When thallium zirconium sulfide (Tl4ZrS4) [P-1] is calculated with DFT-HSE06, the calculated VBM–CBM gap is 2.08 eV.
When NaGeN [P63mc] is calculated with DD-RSH-CAM with spin-orbit coupling, the calculated VBM–CBM gap is 2.92 eV.
When lanthanum yttrium oxide (La3YO6) [Ibca] is calculated with PBE0, the calculated VBM–CBM gap is 5.86 eV.
When Li2Ca2IF5 [P4/nmm] is calculated with DFT-HSE06, the calculated VBM–CBM gap is 5.16 eV.
We ran DFT-HSE06 on F3GaNa2O4S [Pbcn] and found that its calculated VBM–CBM gap is 6.94 eV.
When Ga2S3 [Imm2] is calculated with DFT-r2SCAN, the calculated VBM–CBM gap is 1.92 eV. When Ga2S3 (Cc) is measured, the band gap is 3.2 eV.
When Ta3O7Br [Cmcm] is calculated with DD-r2SCANH with spin-orbit coupling, the calculated VBM–CBM gap is 3.74 eV.
When bismuth ruthenium niobium oxide (Bi3RuNb12O36) [Pm] is calculated with DFT-HSE06, the calculated VBM–CBM gap is 2.59 eV.
When As6GeOsRe2 [I4/mmm] is calculated with r2SCAN+rVV10, the calculated VBM–CBM gap is 0.00 eV.
We ran G0W0 with spin-orbit coupling on AlAsSe2Zn2 [C222] and found that its calculated VBM–CBM gap is 2.52 eV.
We ran G0W0 with spin-orbit coupling on Rb4La4Ta7TcO28 [Cm] and found that its calculated VBM–CBM gap is 2.06 eV.
When potassium yttrium zirconium oxide (KYZrO4) [Pmc21] is calculated with DFT-HSE06, the calculated VBM–CBM gap is 5.50 eV.